Simulation summary

Task: estimate the AM05 result for Cd3SSeTe (Cm).
Answer: calculated band gap 0.6 eV